Computed values

With ωB97M-V//ωB97X-D3(BJ), we obtain for gaseous AlCl2(NEtMe) (name: dichloro(ethylmethylamido)aluminium) an Al 3s contribution to the orbital occupied by the extra electron at the optimized anion geometry of 33 %, an Al 3p contribution to the orbital occupied by the extra electron at the optimized anion geometry of 32 %, a Cl 3p contribution to the orbital occupied by the extra electron at the optimized anion geometry of 14 %, a N 2p contribution to the orbital occupied by the extra electron at the optimized anion geometry of 8 %, an added-electron orbital character not attributable to occupied free-atom shells (geometry-optimized anion) of 8 % and a r_rms of the extra electron's orbital in the relaxed anion of 2.2 Å.
With HSE06-D3//r2SCAN+rVV10, we obtain for Ti(NMe2)4 adsorbed on bare Si(100), with buckled dimers (p(2×2)) (coverage 0.85 per nm², intact) (remark: the same calculation in r2SCAN+rVV10 missed its lab check; partly dissociated, with a bond stretched by over 18%) an electronic adsorption energy ΔE_ads, exothermic negative of -3.65 eV.
With transition-state theory on rev-vdW-DF2//r2SCAN+rVV10, we obtain for (cyclopentadienyl)trimethoxohafnium adsorbed on clean (110) facet of W (1.13 nm² surface unit cell) (remark: this method missed its lab check on desorption) an Ea(molecular desorption, 250 °C) in the Arrhenius rate law of 3.22 eV, a log10 of the rate coefficient for molecular desorption in s⁻¹ at 150 °C of -15.2, a log10 of the rate coefficient for molecular desorption in s⁻¹ at 250 °C of -7.9, a log10 of the rate coefficient for molecular desorption in s⁻¹ at 350 °C of -2.9 and a log10 of the rate coefficient for molecular desorption in s⁻¹ at 450 °C of 0.7.
With r2SCAN+rVV10, we obtain for Si(OEt)4 adsorbed on amorphous SiO2 with 4.1 Si-CH3 per nm² (adsorbed without dissociation, 0.69/nm²) (remark: one small patch, and a learned potential made the glass) a surface deformation energy of 0.05 eV, an adsorbate distortion energy of 0.03 eV, an interaction energy of the deformed adsorbate and surface of -0.85 eV and a non-local van der Waals contribution to the adsorption energy of -0.58 eV.
Calculations on gaseous TiOI2 (name: diiodooxotitanium) with B2GP-PLYP-D3(BJ)//ωB97X-D3(BJ) (remark: not checked against measurements; probably a little low, as the bonds to iodine come out too short) yield an electron affinity at the fixed neutral geometry of 2.21 eV and a vertical detachment energy of the anion of 2.61 eV.
Calculations on the aqueous cleavage of the Si-N bond of Si(SiH3)(NH2)2-NHSiH3 (a cluster model of silicon-rich nitride) by HF (1 M etchant, 3 more waters treated explicitly, associative channel) with LC-ωPBE-D3(BJ)/SMD//B3LYP-D4 (remark: this method missed its lab check; probably overstates the barrier, as another protonated group would leave first; ωB97M-V's Si-N barriers are far below those from measured etch rates) yield a ΔG‡(25 °C, largest rise from reactants or any earlier minimum) of 72.3 kJ/mol and a log10 of the Eyring rate constant per bond (s⁻¹) at 25 °C and 1 M etchant of 0.1.
Calculations on Zn at the Mo Σ3 (112) symmetric tilt GB with [1-10] tilt axis (bcc) (A = 0.73 nm² per solute) with DFT-PBEsol (remark: the same calculation in r2SCAN missed its lab check) yield an energy change on moving the solute from a substitutional site in bulk Mo to the most stable segregation site of -0.16 eV.
With transition-state theory on r2SCAN+rVV10, we obtain for the reaction RuCpEt(CO)2 → Ru(C5H5)(CO)2* + Et* (RuCpEt(CO)2 = dicarbonyl(cyclopentadienyl)(ethyl)ruthenium) on clean (111) facet of Pt (surface cell area 1.07 nm², p = 10 Pa) (remark: this method missed its lab check on sticking probabilities; a lower path may exist; its electronic state is in doubt; with estimated vibrations) a log10 of the pre-exponential factor for the reaction from the adsorbed state in s⁻¹ at 250 °C of 12.8 and a log10(k/s⁻¹) from the adsorbed state at 250 °C of 4.1.
Calculations on a Zn atom (bonded to 4 O; 3.56 Å from the defect) at interstitial H (charge -1; as H on metal; nearest metals Zn at 1.7 Å, In at 1.9 Å, Ga at 2.9 Å, Zn at 3.4 Å and Zn at 3.5 Å) in amorphous 1:1:2 indium-gallium-zinc oxide with DFT-r2SCAN (remark: such values missed their lab check; a learned potential made the glass; usually not the lowest form at this charge) yield a ⁶⁷Zn quadrupole coupling C_Q (eQV_zz/h) of -20.1 MHz and a quadrupolar asymmetry of 0.47.
Calculations on GaN (P63mc) with Si on 2.08% of the Ga sites (9.2×10²⁰ cm⁻³) (periodic array of neutral dopants, at the undoped r2SCAN lattice, no spin-orbit coupling) with DFT-r2SCAN (remark: the same calculation in HSE06 missed its lab check) yield a calculated shift in bandgap energy from the undoped to the doped crystal (host-like band edges) of -0.004 eV.
Calculations on a free-standing ZrO2 slab (parent phase: polar orthorhombic Pca21, orientation: (001), cation layers: 6) (polar c axis, 2 HCl adsorbed on each surface per 27 Å² cell, surfaces labeled by the as-cut polarization) with r2SCAN+rVV10 (remark: not checked against measurements; the film left that phase as it relaxed, and what it became depends on the search) yield a mean bond length of Cl bound to 1 cation (at the polarization's positive face) of 2.41 Å, a mean Bader charge of Cl bound to 1 cation (at the polarization's positive face) of -0.63 e, a ⟨M–O⟩ bond length of 4-coordinated O at the positive polar (P⁺) termination of 2.18 Å, a mean Bader charge of 4-coordinate oxygen at the positively polarised face of -1.34 e, a ⟨d(M–OH)⟩ for μ_2-OH on the P+ face of 2.19 Å and a mean net charge from Bader analysis of OH with 2 cation neighbours on the polarisation's positive face of -0.68 e.
Calculations on the gas-phase dissociative ionization e⁻ + MoO2I → MoO2⁺ + I + 2 e⁻ with CCSD(T)//ωB97X-D3(BJ) (remark: not checked against measurements; some of this molecule's thresholds have a large triples correction) yield a thermodynamic threshold (T = 0 K) of 11.71 eV.
With r2SCAN ΔSCF on r2SCAN+rVV10 geometries, we obtain for an O atom (bonded to C, and to Al of the surface) of intact adsorbed benzaldehyde on amorphous Al2O3 with 7.2 OH per nm² (coverage 0.90 per nm²) (remark: its lab check passed, but had no case like this; one small patch, and a learned potential made the glass; the surface is metastable, as it has a lower form; less sure, as electrons probably drifted into a level that the hole pulls down) an EB(O 1s) (adsorbate-free surface E_vac = 0, calibrated to one experimental line) of 537.98 eV, an O 1s BE shift from the substrate signal of 1.95 eV and a final-state contribution to the O 1s core-level shift relative to the substrate peak of -0.10 eV.
With LDA on r2SCAN geometries, we obtain for glide on (111) with slip vector 1/6[11-2] in boron nitride (No. 216) (glide set, p = 10×10²⁰ cm⁻³) (remark: not checked against measurements) an unstable stacking fault energy γ_usf with relaxation only normal to the slip plane of 3311 mJ/m² and a generalized stacking fault energy (GSFE) at the end of the slip path, relaxed only normal to the fault plane of 187 mJ/m².
With r2SCAN+rVV10, we obtain for one H2O molecule in low-k organosilicate glass (SiCOH) with a 1:1 CH3:Si ratio (Si22C22O33H66 supercell) (guest stationary in the most stable position of one cell, its centre 2.51 Å from the nearest atom of the empty glass, nearest guest–host pair H–O at 2.07 Å) (remark: the glass is a bond-switching model) a harmonic vibrational frequency of the guest's 7th highest mode with the glass atoms frozen of 140 cm^-1, a harmonic vibrational frequency of the guest's 8th highest mode with the glass atoms frozen of 120 cm^-1 and a harmonic vibrational frequency of the guest's 9th highest mode with the glass atoms frozen of 70 cm^-1.
Calculations on cyclo[CH2CH2CH2CH2CHCH] adsorbed on Si-terminated tetragonal WSi2(112) with rev-vdW-DF2 (remark: this method missed its lab check on binding energies) yield a Gibbs adsorption energy within the harmonic approximation at 200 °C and 10 Pa of 0.03 eV, a Gibbs adsorption energy within the harmonic approximation at 300 °C and 10 Pa of 0.31 eV and a Gibbs adsorption energy within the harmonic approximation at 400 °C and 10 Pa of 0.59 eV.